DFT results

α-cristobalite SiO2(101) with 4.9 single silanols per nm², etch step (*O)3SiF + HBr(g) → (*O)2SiBrF + *OH (HBr breaking the Si-O back bond), 1.63 nm² cell
functional: r2SCAN+rVV10
zero-point vibrational energy (ZPVE) correction to the barrier height from the adsorbed state: 0.06 eV
ZPE(TS) − ZPE(separated reactants): 0.11 eV
ΔE$_{ZPE}$ of adsorption into the pre-reaction state: 0.05 eV
ZPE(product) − ZPE(separated reactants): 0.13 eV

Si(111), with one H on each top Si atom, etch step (*Si)3SiF + HCl(g) → (*Si)2SiClF + *SiH (HCl breaking the Si-Si back bond), 1.15 nm² cell
functional: r2SCAN+rVV10
ΔE$_{ZPE}$ for the barrier measured from the adsorbed state: -0.06 eV
zero-point correction to the apparent activation barrier, measured from the separated reactants: -0.02 eV
ZPE correction to E$_{ads}$ before reaction: 0.04 eV
ZPE(product) − ZPE(separated reactants): 0.07 eV

otherwise clean Si0.5Ge0.5(001)-2×1, strained to the lattice of Si (−2.0%), reaction GeH2* → GeH* + H* (decomposition of an adsorbed fragment; the group's H moves to a surface Si atom that is two bonds from its site) bridging the two atoms of one dimer (Si and Si), 2.36 nm² cell
functional: r2SCAN+rVV10
remark: one random arrangement of the alloy
ΔZPE‡: -0.11 eV
ZPE(final state) − ZPE(initial state): 0.00 eV